atomic N adsorbed on Mo(110) precovered with 10.7 F per nm², 1.12 nm² cell
functional: rev-vdW-DF2
remark: the layer rearranges into a higher form than its reference, and a lower one may exist; the layer has a lower arrangement that the search missed
shortest N–Mo bond length between adsorbate and surface: 1.94 Å